DFT results

crystal  symmetry  system  theory  remark  result
trigonal AuInBi  P3m1, #156  Sn atom occupying an In lattice site (site 1 of 3), on 1 of 12 sublattice sites  r2SCAN+SOC  doubtful: this method may have relaxed the cell to another structure than the given one  DOS within ~0.4 eV of EF 0.394 states/eV per atom
tetragonal La5AgSn2  I4/mmm, #139  -  HISS  -  DOS within ~0.4 eV of EF 0.848 states/eV per atom
monoclinic In2BiSe  C2/m, #12  -  BEEF-vdW  -  DOS within ~0.4 eV of EF 0.426 states/eV per atom
MoN  P3m1  Br substituting for N, 1 in 18  HISS  -  DOS within ~0.4 eV of EF 0.323 states/eV per atom
tetragonal Hf5In  P4/mmm, #123  neutral In vacancy, 24-atom simulation cell  DFT-LDA  -  DOS within ~0.4 eV of EF 1.200 states/eV per atom
monoclinic ScHf2Co4Si4  C2/m, #12  -  DFT (PBEsol)  -  DOS within ~0.4 eV of EF 0.635 states/eV per atom
tetragonal Ti3O4  I4/mmm, #139  N atom occupying an O lattice site (4-fold site), on 1 of 20 sublattice sites  GFN1-xTB (tight binding)  -  DOS within ~0.4 eV of EF 1.849 states/eV per atom
rhombohedral CuGePSe  R3m, #160  neutral Se antisite on the Cu site, 28-atom simulation cell  optB88-vdW  -  DOS within ~0.4 eV of EF 0.315 states/eV per atom
orthorhombic Ba5InGa2  Fmmm, #69  Zn atom occupying a Ga lattice site, on 1 of 8 sublattice sites  HSE12s  -  DOS within ~0.4 eV of EF 0.974 states/eV per atom
monoclinic W3ReSSe7  Pm, #6  -  r2SCAN+rVV10  -  DOS within ~0.4 eV of EF 0.206 states/eV per atom; spin polarization ratio near the Fermi energy 13.10 %; max. atomic spin moment ms 0.391 μB
trigonal niobium hemicarbide  P-3m1, #164  Zr atom occupying a Nb lattice site, on 1 of 18 sublattice sites  DFT-LDA  -  DOS within ~0.4 eV of EF 0.556 states/eV per atom
marcasite-type ruthenium dinitride  -  Li atom occupying a Ru lattice site, on 1 of 8 sublattice sites  MS-PBEl  -  DOS within ~0.4 eV of EF 0.367 states/eV per atom
orthorhombic ZrIrCo  Imma, #74  -  DFT (r2SCAN)  -  DOS within ~0.4 eV of EF 1.104 states/eV per atom
MgPtSn  F-43m  neutral Mg vacancy, 24-atom cell  mBEEF  -  DOS within ~0.4 eV of EF 0.450 states/eV per atom
tetragonal Ce2TeSeCl2  P4mm, #99  -  DFT (PBEsol)  -  DOS within ~0.4 eV of EF 2.457 states/eV per atom; spin polarization ratio near the Fermi energy 87.96 %; max. atomic spin moment ms 0.953 μB; ΔE_mix vs. P4/nmm CeTeCl and P4/nmm CeSeCl 26.81 meV/atom
orthorhombic Ti4GeC2S  Amm2, #38  -  DFT (PBEsol)  -  DOS within ~0.4 eV of EF 0.355 states/eV per atom